According to B2GP-PLYP-D3(BJ)//ωB97X-D3(BJ), the gas-phase dissociative electron attachment e⁻ + MoCl4(OEt) → MoCl4⁻ + OEt (remark: not checked against measurements; a structure keeps a stray imaginary mode) has a thermodynamic threshold (T = 0 K) of -0.11 eV.
According to ωB97M-V//ωB97X-D3(BJ), the gas-phase dissociative ionization e⁻ + TaCl4(OiPr) → TaCl3(OiPr)⁺ + Cl + 2 e⁻ (remark: not checked against measurements) has a thermodynamic threshold (T = 0 K) of 10.18 eV.
At the PBE0-D3(BJ)//ωB97X-D3(BJ) level, the reaction PH3(g) + e⁻ → PH2⁻(g) + H(g) (remark: not checked against measurements) shows a thermodynamic threshold (T = 0 K) of 2.22 eV.
According to B2GP-PLYP-D3(BJ)//ωB97X-D3(BJ), the gas-phase dissociative ionization e⁻ + SnH2(OMe2) → SnH2 + Me2O⁺ + 2 e⁻ (remark: not checked against measurements) has a thermodynamic threshold (T = 0 K) of 10.50 eV.
At the ωB97M-V//ωB97X-D3(BJ) level, the gas-phase dissociative electron attachment e⁻ + NEtMe2 → CH3N(CH2)CH2CH3⁻ + H (parent molecule: ethyldimethylamine) (remark: not checked against measurements) shows a thermodynamic threshold (T = 0 K) of 4.20 eV.
According to PBE0-D3(BJ)//ωB97X-D3(BJ), the gas-phase dissociative ionization e⁻ + ZrF(NMe2)2 → Zr(NMe2)2 + F⁺ + 2 e⁻ (remark: not checked against measurements; a ground state's spin is unsure) has a thermodynamic threshold (T = 0 K) of 24.26 eV.
At the B2GP-PLYP-D3(BJ)//ωB97X-D3(BJ) level, the gas-phase dissociative ionization e⁻ + AlMe(NCO) → AlMe⁺ + NCO + 2 e⁻ (remark: not checked against measurements) shows a thermodynamic threshold (T = 0 K) of 11.59 eV.
According to ωB97M-V//ωB97X-D3(BJ), the gas-phase dissociative ionization e⁻ + Pd(acac) → Pd⁺ + acac + 2 e⁻ (acac: acetylacetonato) (remark: not checked against measurements) has a thermodynamic threshold (T = 0 K) of 10.67 eV.
At the r²SCAN-D4//ωB97X-D3(BJ) level, dissociative electron attachment to gas-phase SnH2F2 yielding H⁻ and SnHF2 (remark: not checked against measurements) shows a thermodynamic threshold (T = 0 K) of 2.25 eV.
At the PBE0-D3(BJ)//ωB97X-D3(BJ) level, the gas-phase ion-pair formation e⁻ + AlMe(O2CH) → Al(O2CH)⁺ + CH3⁻ + e⁻ (remark: not checked against measurements) shows a thermodynamic threshold (T = 0 K) of 10.21 eV.
At the ωB97M-V//ωB97X-D3(BJ) level, dissociative electron attachment to gas-phase GaCl2(OH) yielding Cl⁻ and GaCl(OH) (remark: not checked against measurements) shows a thermodynamic threshold (T = 0 K) of 0.60 eV.
According to r²SCAN-D4//ωB97X-D3(BJ), the gas-phase dissociative ionization e⁻ + Mo(NtBu)2(NMe2)2 → Mo(NtBu)(NMe2)2 + NtBu⁺ (rearranged) + 2 e⁻ (remark: not checked against measurements; a ground state's spin is unsure) has a thermodynamic threshold (T = 0 K) of 10.86 eV.
According to PBE0-D3(BJ)//ωB97X-D3(BJ), the reaction MoHF5(g) + e⁻ → MoHF4⁻(g) + F(g) (remark: not checked against measurements) has a thermodynamic threshold (T = 0 K) of 0.26 eV.
At the ωB97M-V//ωB97X-D3(BJ) level, the gas-phase dissociative electron attachment e⁻ + AlCpCl2 → AlCl2 + Cp⁻ (remark: not checked against measurements) shows a thermodynamic threshold (T = 0 K) of 1.74 eV.
At the r²SCAN-D4//ωB97X-D3(BJ) level, the gas-phase dissociative electron attachment e⁻ + SiH2(iBu) → SiH(iBu)⁻ + H (remark: not checked against measurements) shows a thermodynamic threshold (T = 0 K) of 2.05 eV.
According to B2GP-PLYP-D3(BJ)//ωB97X-D3(BJ), the gas-phase dissociative electron attachment e⁻ + Sn(OtBu)4 → Sn(OtBu)3⁻ + OtBu (remark: not checked against measurements) has a thermodynamic threshold (T = 0 K) of 0.48 eV.